r²SCAN+D4+SOC run on BeHg2ZnTe4 (R3m) (remark: doubtful: the gap is so narrow that the bands may be crossed or inverted) finished: calculated minimum direct band gap = 0.139 eV
r²SCAN run on CaPtPb2O6 (Cmmm), +4.5% uniaxial deformation along [100], cell otherwise fixed finished: strain energy per atom = 19.75 meV per atom, uniaxial stress (+ tensile, − compressive) = 9.489 GPa
r²SCAN run on ScRhCuSi2 (I-4m2) finished: calculated energy gap = 0.0 eV
PET-OMAD-S (machine-learned potential) run on TiTaVRh (F-43m) finished: vL (polycrystal) = 4.949 km/s, transverse wave speed cT in a polycrystalline solid = 2.323 km/s, Debye temperature ΘD from the average sound velocity = 316.7 K
r²SCAN run on Ba3NiO4 (R-3c), +2.4% uniaxial deformation along [11-20], cell otherwise fixed finished: calculated energy gap = 1.1 eV
r²SCAN+SOC run on ZrCu2Sn (P63/mmc) finished: mean density of states in a window of roughly ±0.2 eV centred on EF = 0.203 states/eV per atom
GGA-PBEsol run on WC-type HfS finished: volume = 17 Å^3/atom
rev-vdW-DF2 run on Rb2LiIrBr6 (P-3m1) finished: softest optical mode frequency at q = 0 (negative if unstable) = 27.38 cm-1
GGA-PBEsol run on NiCo2Pd (P4mm) finished: vL (polycrystal) = 5.984 km/s, transverse wave speed cT in a polycrystalline solid = 3.203 km/s, Debye temperature ΘD from the average sound velocity = 471.0 K
HSE06+D3(BJ) run on Si2TiS3Se3 (P3m1) finished: calculated energy gap = 0.0 eV
r²SCAN0 run on Mg4S2SeTe (R3m) finished: calculated energy gap = 3.2 eV
GGA-PBEsol run on TiCu3Al4 (P4/mmm) finished: K0 = 124 GPa
SCAN+rVV10 run on ZrMoS4 (Pm) finished: volume = 20 Å^3/atom
HSE run on NaCd2AlS4 (I-42m) (remark: without LO-TO splitting) finished: maximum zone-center phonon frequency (no LO-TO splitting) = 440 cm-1
TM run on BeCd6SeTe6 (R3m) (remark: doubtful: it includes the strain energy of another functional's geometry) finished: ΔHf = -0.3 eV/atom
PET-OMat-S (machine-learned potential) run on AgCuTlInSe4 (I-4) finished: volume = 28 Å^3/atom
r²SCAN run on Ti2ZnN (P63/mmc), +1.2% uniaxial strain along [1-100] (remark: without LO-TO splitting) finished: maximum zone-center phonon frequency (no LO-TO splitting) = 615 cm-1
GGA-PBEsol run on MoSi5Sn6 (P3m1) (remark: doubtful: two programs disagree under PBEsol) finished: mean density of states in a window of roughly ±0.4 eV centred on EF = 0.271 states/eV per atom, max. atomic spin moment ms = 1.730 Bohr magnetons
PET-OMAD-S+D3(BJ) (machine-learned potential) run on ordered GaP0.5Sb0.5 (R3m) finished: volume = 23 Å^3/atom
PET-OMat-S (machine-learned potential) run on Hg4BeSe2Te3 (Imm2) finished: ΔHf = -0.2 eV/atom
GGA-PBEsol run on CaPb2SnTe4 (P4/mmm), biaxially strained by +2.4% in the (001) plane, cell otherwise fixed (remark: doubtful) finished: mean electronic dielectric constant ε∞ = 23.16, orientationally averaged refractive index in the long-wavelength limit = 4.812
r²SCAN+D4+SOC run on In4BSb5 (Imm2), (001) plane strained biaxially by -0.5% finished: mean density of states in a window of roughly ±0.2 eV centred on EF = 0.039 states/eV per atom, strain energy per atom = 0.372 meV per atom, mean in-plane stress (negative in compression) = -0.382 GPa
r²SCAN+rVV10 run on MgCu2-type BaPt2 finished: ΔHf = -0.9 eV/atom
r²SCAN run on Ga2Al2N3As (P3m1), +2% biaxial strain in the (0001) plane (remark: without LO-TO splitting) finished: maximum zone-center phonon frequency (no LO-TO splitting) = 714 cm-1